surface reaction CH₂CHCHN(CH₂)CH₂(a) → CH₂NCH₂(a) + CH₂CHCH(a) on Si-terminated NiSi₂(111) with O preadsorbed at 7.8 atoms nm⁻², surface cell area 1.15 nm² | RPBE//rev-vdW-DF2 (remark: the surface itself rearranges; the layer rearranges into a lower form than its reference; an adsorbed state may be short-lived; the layer has a lower arrangement that the search missed; counts from the reactant's rearranged layer; the search may have missed a lower arrangement of the layer; may include a further rebuilding of the surface) | activation barrier relative to the adsorbed reactant 1.72 eV
(101)-oriented alpha-cristobalite SiO₂ with 4.9 Q3 Si-OH surface sites per nm², band of the C-H stretch of CH3 bonded to N (mixed with the symmetric C-H stretch of CH3 bonded to N; the lower in wavenumber of 2 such; one mode per cell) at the reacting site after the step Zr-O-H* + Hf(NMe2)4 → Zr-O-Hf(NMe2)3* + HNMe2 (earlier: ZrCl4 binds at O-H and loses Cl as HCl, then H2O replaces the grafted group's Cl with OH, releasing HCl (three times)), cell area 1.6 nm² | rev-vdW-DF2 (remark: the product may have lower forms) | average length of the stretching bonds 1.112 Å
deposition of W(s) from WBr₅(g) and 5/3 NH₃(g), releasing 5/6 N₂(g) and 5 HBr(g) | RPBE//rev-vdW-DF2 (remark: this method missed its lab check, putting depositions too far uphill) | reaction energy (electronic) 2.10 eV | reaction free energy at 200 °C with each gas at 1 bar -0.44 eV | reaction free energy at 300 °C with each gas at 1 bar -0.84 eV | reaction free energy at 400 °C with each gas at 1 bar -1.25 eV
initially bare TiN(100), then modified (added H: 8.4 per nm²), recoil ejection of TiH from the surface, kick along the outward normal to the group TiH as a whole, which has 4 Ti-N and 1 Ti-H bonds to the surface and whose Ti lies 2.78 Å below the highest atom, 0.71 nm² cell at 0 K, one trajectory after a recoil of 8.8 eV | r2SCAN molecular dynamics | force on the TiH group directed back towards the surface at 108.99 fs 0.50 eV/Å | force on the TiH group directed back towards the surface at 138.99 fs 0.34 eV/Å | force on the TiH group directed back towards the surface at 174.99 fs 0.25 eV/Å | force on the TiH group directed back towards the surface at 216.99 fs 0.16 eV/Å
clean Ru(0001), ordered monolayer of the phosphonic acid C12H27O3P (R-PO(OH)2 → RPO3H* + ½ H2, R = dodecyl), packing density 3.97 molecules/nm², 1 per supercell | optB88-vdW on rev-vdW-DF2 geometries (remark: not checked against measurements) | SAM formation energy per molecule vs the unfunctionalized surface and gas-phase precursor (negative if exothermic) -3.45 eV
baddeleyite-type hafnium(IV) oxide, complex formed by substitutional S on the O site and substitutional Ta on the Hf site (S(O)–Ta(Hf)), charge 0, spin 1/2, on the O site with 3 Hf at a mean 2.08 Å, about C1 symmetry, nucleus: O with 1 Ta at 2.11 Å and 3 Hf at 2.14 to 2.25 Å, 2.11 Å from the atom with the most spin | PBEsol on HSE06 geometries (remark: the sign means little, as η is near 1) | ¹⁷O nuclear quadrupole coupling e²Qq/h -0.89 MHz
amorphous Ta₃N₅ network, one He atom, at the minimum-energy site of one simulation cell, centre 2.82 Å from the closest atom of the guest-free glass, closest contact He···N = 2.84 Å | rev-vdW-DF2 on r2SCAN+rVV10 geometries (remark: not checked against measurements; a learned potential made the glass) | E(host + dissolved gas) − E(host) − E(free gas) 0.00 eV
aqueous-phase conversion of [Ba(H₂PO₄)(H₂O)₈]⁺ to [Ba(HPO₄)(H₂O)₇] with release of H₂O and H⁺, ligand, in any protonation state: phosphate | PBE0-D3(BJ)/SMD//B3LYP-D4 with no outer waters and a literature proton hydration energy (remark: the same calculation in ωB97M-V/SMD missed its lab check; the method's mean absolute error on like measurements is 4.1 log units) | acidity constant pK_a at 25 °C 4.2
CdTe (F-43m) with Cl on 6.25% of the Te sites (9.0×10²⁰ cm⁻³), periodic array of neutral dopants, at the undoped r2SCAN+rVV10 lattice, no spin-orbit coupling | TASK on r2SCAN geometries (remark: the same calculation in HSE06 missed its lab check; the mass is rough, as the band is strongly mixed; the sampled k-points may miss some valleys) | optical effective mass of the conduction electrons 0.427 m_0 | unscreened plasma frequency 1.71 eV
one Ca atom on a free-standing 1H-MoSe₂ monolayer with an Se tetravacancy, two adjacent sites vacant in both the top and bottom faces, at its final position after adsorption | r2SCAN+rVV10 | q_Bader(Ca) 1.48 e | Hirshfeld moment on Ca 0.00 Bohr magnetons | total spin moment M_tot 0.0 Bohr magnetons | shortest Ca–Se interatomic distance 2.75 Å | shortest Ca–Mo interatomic distance 3.12 Å
amorphous In-Ga-Zn oxide (In:Ga:Zn = 2:1:3), O atom (bonded to 4 Zn; 3.73 Å from the defect) at an O vacancy holding two H (charge +2; as one H on metal and a hydroxyl; the missing O was bonded to 1 Ga and 3 Zn; nearest metals Zn at 1.9 Å, Zn at 2.0 Å, Zn at 2.3 Å, Ga at 3.1 Å and Zn at 3.4 Å) | DFT-r2SCAN (remark: such values missed their lab check; a learned potential made the glass) | ¹⁷O QCC (C_Q) -1.47 MHz | asymmetry ηQ of the quadrupole coupling tensor 0.30
β-gallium sesquioxide, complex formed by substitutional Li on the Ga site and an O monovacancy (Li(Ga)–V(O)), charge: +1 e, spin: 1/2, sites: Ga (CN = 4, mean d(Ga–O) = 1.84 Å) and O (CN = 3, mean d(O–Ga) = 1.91 Å), approx. symmetry: C1 | DFT-HSE06 | total spin population on the Ga atoms -0.02 electrons | total spin population on the Li atoms 0.00 electrons | total spin population on the O atoms 1.02 electrons
(001)-oriented tetragonal P4mm BaTiO₃ sandwiched between SrO-terminated SrRuO₃(001) (bottom) and Ag(001) (top), with the electrodes shorted, film 17 cation planes thick, TiO₂-terminated, cubic perovskite SrRuO₃ and fcc Ag both strained to fit the film, abrupt interfaces and a single domain, polarized downward, reached by spontaneous polarization reversal from up | HSE06 band edges on the r2SCAN+rVV10 line-up (remark: this method missed its lab check; sensitive to spin; carriers spilled into the film in r2SCAN+rVV10, so barriers and fields reflect a pinned band edge, not the interface) | EC − EF at the interface that the polarisation points away from 0.37 eV | Φn (P pointing toward the interface) 0.53 eV | Φp (P pointing away from the interface) 2.97 eV | hole Schottky barrier height with polarization pointing toward the interface 2.80 eV
carborundum (No. 216), titanium on the silicon sublattice at the Si-core 30° Shockley partial dislocation, Burgers vector 1/6⟨112⟩, line along ⟨110⟩, glide plane (111), core structure: glide set, with its core atoms paired along the line, one defect per 12.3 Å of line | dielectric-dependent r2SCAN hybrid on r2SCAN geometries (remark: the same calculation in r2SCAN missed its lab check in Si) | defect–dislocation interaction energy at defect charge q = 0, with attraction counted as positive 0.66 eV
monoclinic zirconium(IV) oxide (No. 14), complex formed by substitutional Nb on the Zr site and a H interstitial defect (Nb(Zr)–Hᵢ), charge -1, spin 1/2, about C1 symmetry, nucleus: O with 2 Zr at 2.03 to 2.14 Å and 1 Nb at 2.08 Å, 2.08 Å from the atom with the most spin | r2SCAN on HSE06 geometries | ¹⁷O nuclear quadrupole coupling e²Qq/h -1.01 MHz | Voronoi spin population of the atom 0.036 electrons
strontium- and zirconium-codoped wurtzite GaN, with 8.33% and 8.33% of cation sites occupied, respectively, fully relaxed, single Ga₄₀Sr₄Zr₄N₄₈ SQS, single domain | DFT-HSE06 (remark: not checked against measurements) | C11 289 GPa | C12 127 GPa | C13 103 GPa | C33 294 GPa | C44 79 GPa
hafnium zirconate (No. 7), complex formed by substitutional Si on the Hf site and substitutional W on the Hf site (Si(Hf)–W(Hf)), polar orthorhombic phase, Hf and Zr in alternate (001) planes, charge -1, spin 3/2, about C1 symmetry, nucleus: Hf with 7 O at 2.04 to 2.31 Å, 3.44 Å from the atom with the most spin | r2SCAN on HSE06 geometries | Voronoi spin population of the atom 0.008 electrons
amorphous Ga-Zn oxide (Ga:Zn = 1:1), O atom (bonded to 3 Ga and 1 Zn; to 2 Ga and 1 Zn without the defect; 2.88 Å from the defect) at interstitial H (charge -1; as a hydroxyl; nearest metals Zn at 2.4 Å, Zn at 2.5 Å, Ga at 2.6 Å, Zn at 2.7 Å and Ga at 2.9 Å) | DFT-r2SCAN (remark: not checked against measurements; a learned potential made the glass; metals trap two of the electrons; without the cell's charged background, about 0.2 eV higher per unit of positive charge; with the core hole its sign may differ) | initial-state O 1s core-level binding energy shift relative to the O average in the defect-free film 0.27 eV | ΔEB(O 1s, initial state) with respect to the same site in the defect-free cell 0.06 eV
reaction AlH3(N(CH3)3)* → AlH3* + N(CH3)3* on Ir(111) precovered with 3.1 acac per nm², 1.61 nm² cell, acac: acetylacetonate | optB88-vdW//rev-vdW-DF2 (remark: the same calculation in rev-vdW-DF2 missed its lab check on clean surfaces' barriers; the layer has a lower arrangement that the search missed; the barrier may be far too high, as the path may not begin at the reactant's lowest pose; the layer rearranges into a higher form than its reference, and a lower one may exist; the search may have missed a lower arrangement of the layer; any barrier to entering the layer is left out; only an estimate, as no saddle converged) | transition-state level on the energy profile, with the gas-phase reactant as zero -1.81 eV
wurtzite AlN (P63mc), Si on Al's site next to a vacancy of N, charge +1, spin 1/2, about Cs symmetry, nucleus: N with 4 Al at 1.88 to 1.90 Å, 4.88 Å from the atom with the most spin, mean of 2 alike | PBEsol on HSE06 geometries | ¹⁴N isotropic hyperfine coupling constant 12.8 MHz | axial part b of the ¹⁴N hyperfine interaction (A∥ = a_iso + 2b) 1.87 MHz | CQ(¹⁴N) 0.13 MHz | Voronoi spin population of the atom 0.041 electrons
molybdenum (No. 229), ordered substitutional alloy with Ir occupying 1/16 of the Mo sites, Mo₁₅Ir cell in Pm-3m, no net charge, uniaxial-stress tension in [100], other stress components zero | DFT-PBEsol (remark: not checked against measurements; earlier instabilities weren't tested) | ideal tensile strength (ITS, first local maximum in true stress) 23.5 GPa | engineering strain corresponding to the ideal tensile strength 11.2 % | change in ideal tensile strength relative to the pure host -22.1 %
the gas-phase dissociation Hf(NMe2)3(O2CH) → Hf(NMe2)2(O2CH) + NMe2 | PBE0-D3(BJ)//ωB97X-D3(BJ) (remark: not checked against measurements) | bond dissociation energy at 0 K 4.05 eV
non-crystalline In–Ga–Zn oxide with [In]:[Ga]:[Zn] = 1:3:6, In atom (with a share of the trapped electrons; neighbours O at 2.06, 2.13 and 2.15 Å; nearest metal In at 2.84 Å; 3.14 Å from the defect) at interstitial H (charge -1; as a hydroxyl; nearest metals Zn at 2.5 Å, Zn at 2.6 Å, In at 2.7 Å, In at 2.8 Å and In at 3.1 Å) | HSE06 ΔSCF on r2SCAN geometries (remark: not checked against measurements; a learned potential made the glass; metals trap two of the electrons, and in HSE06 such forms are almost never as stable as charge +1; without the cell's charged background, about 0.2 eV higher per unit of positive charge) | EB(In 3d) − ⟨EB(In 3d, defect-free film)⟩ -0.14 eV
clean Cu(110), ordered monolayer of the carboxylic acid C5H10O2 (R-COOH → RCOO* + ½ H2, R = butyl), packing density 3.72 molecules/nm², 1 per supercell | rev-vdW-DF2 (remark: this kind of calculation missed its lab check; such changes were mostly too negative; a thicker slab binds a little more weakly) | coating-induced work function change -0.32 eV